1. Ti3Zn3N (Fd-3m), N 1s core level, reference: TiN, in space group 225: r²SCAN binding energy EB (EF = 0) 396.94 eV, XPS chemical shift -0.23 eV, initial-state component of the XPS chemical shift -0.26 eV, final-state contribution to the CLS 0.03 eV
2. PdP2 (C2/c): r2SCAN + SOC (remark: The undoped crystal's own electrons and holes change the coefficient by 10 μV/K or more up to 10¹⁸ per cm³ at 600 K and up to 10¹⁹ at 900 K, and the second set's often at heavier doping and lower temperature too. Those values, of which some even have their sign reversed, hang on the gap, and on giving electrons and holes the same relaxation time. r2SCAN usually makes a gap too narrow. HSE06 gives these bands a gap of 0.99 eV) undoped electrical conductivity over relaxation time at 300 K 0.00013 ×10¹⁸ per Ω m s, undoped electrical conductivity over relaxation time at 600 K 0.075 ×10¹⁸ per Ω m s, undoped electrical conductivity over relaxation time at 900 K 0.83 ×10¹⁸ per Ω m s